Calculated properties

We ran CCSD(T) with measured sublimation enthalpies on the reaction MoH2Cp2(g) + 10 O2(g) → Mo(s) + 10 CO2(g) + 6 H2(g) and found that its ΔH_r at 298 K is -43.29 eV.
When an ordered monolayer of the sulfonic acid C18H38O3S (R-SO3H → RSO3* + ½ H2, R = octadecyl) on bare (111)-oriented rhodium surface (areal density 3.22 nm⁻², 1-molecule supercell) is calculated with optB88-vdW on rev-vdW-DF2 geometries (remark: this kind of calculation missed its lab check; such changes were mostly too negative; noisy by about 0.05 eV), the coating-induced work function change is -0.20 eV.
When an In atom (bonded to 6 O; to 5 O without the defect; 3.84 Å from the defect) at an O vacancy (charge 0; the missing O was bonded to 1 In, 1 Ga and 1 Zn; nearest metals Ga at 1.5 Å, In at 1.8 Å, Zn at 2.5 Å, Ga at 3.3 Å and Ga at 3.5 Å) in amorphous In-Ga-Zn-O (In:Ga:Zn = 1:4:1) is calculated with r2SCAN (remark: not checked against measurements; a learned potential made the glass; with the core hole its sign may differ), the initial-state In 1s core-level binding energy shift relative to the In average in the defect-free film is 0.36 eV and the In 1s BE shift (initial state only, same atom, defective minus pristine) is 0.15 eV.
We ran PBEsol on Au5 cluster adsorbed on clean InP(110) (unreacted with the surface) (remark: the same calculation in r2SCAN+rVV10 missed its lab check; may include a change of the surface itself; rests on an intact structure that is metastable against reacting with the surface; the flat form isn't level) and found that its E(heaped or upright) − E(flat-lying) is 0.67 eV.
When substitutional S paired with substitutional Se in diamond cubic elemental silicon (space group Fd3̄m, cubic) (charge +1, spin 1/2, about C3v symmetry, nucleus: Se with 3 Si at 2.41 Å, part of the defect, 4.19 Å from the atom with the most spin) is calculated with DD-PBE0 on HSE06 geometries (remark: probably depends on the cell's size; sensitive to the k-mesh; the isotropic part lacks core polarization), the A_iso(⁷⁷Se) is 491 MHz and the anisotropic ⁷⁷Se hyperfine coupling constant b (A∥ = a + 2b) is 4.73 MHz.
When the gas-phase dissociative ionization e⁻ + NbPhF4 → NbPhF3⁺ + F + 2 e⁻ is calculated with r2SCAN-D4//ωB97X-D3(BJ) (remark: not checked against measurements), the reaction threshold energy from thermochemistry at 0 K is 12.40 eV.
When SiH₃(NiPr₂) on chlorine-terminated monoclinic HfO₂(1̄11) with terminal and bridging Cl densities of 2.3 and 6.9 per nm² (adsorbed without dissociation, 0.76/nm²) is calculated with r2SCAN+rVV10, the deformation energy of the substrate is 0.00 eV, the energy cost of distorting the adsorbate from its free geometry to its adsorbed geometry is 0.01 eV, the interaction energy of adsorbate and substrate frozen in their adsorbed geometries is -0.52 eV and the non-local dispersion part of the adsorption energy is -0.40 eV.
When polar orthorhombic (Pca21) HfO2 with Sc on 6.25% of the cation sites and compensating vacancies on 1.56% of the O sites (clamped to the polar phase's (111) plane at 0% biaxial strain, in its own lowest orientation, one quasi-random Hf30Sc2O63 cell) is calculated with r2SCAN+rVV10, the Q_Bader(Sc), mean is 2.12 e, the Q_Bader(Hf), mean is 2.73 e and the Q_Bader(O), mean is -1.37 e.